Compound  Case  Theory  Remark  Infrared intensity (per cell, summed over both in-plane directions) [km/mol]
α-cristobalite SiO₂(101) with a single-silanol density of 4.9 nm⁻²  band of the bend of OH bonded to Hf and Si (one mode per cell) at the reacting site after the step Hf-O-H* + SiH(NMe2)3 → Hf-O-SiH(NMe2)2* + HNMe2 (earlier: HfCl4 binds at O-H and loses Cl as HCl, then H2O replaces the grafted group's Cl with OH, releasing HCl (three times)), 1.6 nm² cell  GGA-PBEsol  not checked against measurements; the product may have lower forms; rough, from few k-points  210